Simulation summary

- HfO2 (space group Pca21), N on O's site next to Sc on Hf's site, charge +2, at a 3-fold site of O, C1 symmetry: HSE06 at r2SCAN's lattice interatomic distance d_N–O from the defect N, averaged over 2 adjacent O atoms 1.443 Å